1. gaseous SrF2⁺, doublet, cation of: strontium difluoride: ωB97X-D3(BJ) zero-point vibrational energy (ZPVE) 0.070 eV
2. gaseous CBr2⁻, doublet, anion of: dibromomethylene: ωB97X-D3(BJ) zero-point vibrational energy (ZPVE) 0.068 eV
3. gaseous Rh(CO)(PF3)⁺, singlet, cation of: carbonyl(trifluorophosphine)rhodium: ωB97X-D3(BJ) zero-point vibrational energy (ZPVE) 0.539 eV, lowest vibrational frequency in the harmonic approximation 30 cm⁻¹, highest vibrational frequency in the harmonic approximation 2248 cm⁻¹
4. gaseous ZrOCl, name: chlorooxozirconium: ωB97X-D3(BJ) zero-point vibrational energy (ZPVE) 0.098 eV
5. gaseous ZnEt(iBu), name: ethyl(isobutyl)zinc: ωB97X-D3(BJ) zero-point vibrational energy (ZPVE) 5.071 eV
6. gaseous NbCl4⁺, singlet, cation of: niobium tetrachloride: ωB97X-D3(BJ) zero-point vibrational energy (ZPVE) 0.166 eV, lowest vibrational frequency in the harmonic approximation 126 cm⁻¹, highest vibrational frequency in the harmonic approximation 523 cm⁻¹
7. gaseous GaCl(NH2)2⁻, doublet, anion of: diamidochlorogallium: ωB97X-D3(BJ) zero-point vibrational energy (ZPVE) 1.381 eV, lowest vibrational frequency in the harmonic approximation 114 cm⁻¹, highest vibrational frequency in the harmonic approximation 3609 cm⁻¹
8. gaseous Ir(OH)⁺, quartet, cation of: hydroxoiridium: ωB97X-D3(BJ) zero-point vibrational energy (ZPVE) 0.333 eV